According to HSE06 ΔSCF on r²SCAN+rVV10 geometries, an F atom (bonded to Xe) of intact adsorbed XeF2 on bare TiO2 anatase (101) surface (surface coverage 0.86 nm⁻²) (remark: not checked against measurements; at best metastable, as a reacted form is lower; less sure, as electrons probably drifted into a level that the hole pulls down) has a F 1s binding energy minus that of F bonded to Xe in gaseous XeF2 of -0.18 eV.
At the r²SCAN ΔSCF on r²SCAN+rVV10 geometries level, an F atom (bonded to C) of intact adsorbed CH2F2 on hydroxylated monoclinic HfO2(-111) surface (2.3 terminal OH/nm², 2.3 bridging OH/nm²) (surface coverage 0.76 nm⁻²) (remark: not checked against measurements) shows a F 1s binding energy minus that of F bonded to C in gaseous CH2F2 of -0.61 eV, an initial-state term of ΔEB(F 1s) relative to F attached to C in CH2F2 gas of 0.71 eV and a core-hole screening part of the F 1s CLS relative to F bonded to C in an isolated CH2F2 molecule of -1.32 eV.
According to RPBE ΔSCF on r²SCAN+rVV10 geometries, an F atom (bonded to Si) of intact adsorbed SiF2 on clean Mo(110) (surface coverage 0.89 nm⁻²) (remark: not checked against measurements) has a F 1s BE shift (after adding the work function of the surface without adsorbates, reference: F attached to Si in SiF2 vapor) of -3.24 eV.
At the r²SCAN ΔSCF on r²SCAN+rVV10 geometries level, an F atom (bonded to 3 Ta of the surface; one of 2 alike) of reacted WF6 (split into F4W (on Ta) and 2 × F (on Ta)) on clean Ta(110) (surface coverage 0.81 nm⁻²) (remark: not checked against measurements; other products may be lower) shows a F 1s BE shift (after adding the work function of the surface without adsorbates, reference: F attached to W in WF6 vapor) of -3.10 eV, a F 1s BE shift, initial-state part (adsorbate-free surface WF added, reference: F bonded to W in gas-phase WF6) of -0.08 eV and a F 1s BE shift due to final-state effects, referenced to F bound to W in WF6 vapor (WF of the adsorbate-free surface added to the BE) of -3.02 eV.